DFT results

Formula, System, Theory, Remark, Energy of the heaped or upright form less the flat-lying form [eV]
a 3-atom Mg cluster on α-cristobalite SiO2(101) with 4.9 F per nm², unreacted with the surface, GGA-PBEsol, the same calculation in r2SCAN+rVV10 missed its lab check; the flat form isn't level, 0.06
monolayer MoTe2 with an adsorbed Mg_6 cluster, unreacted with the surface, rev-vdW-DF2, the same calculation in r2SCAN+rVV10 missed its lab check, 0.19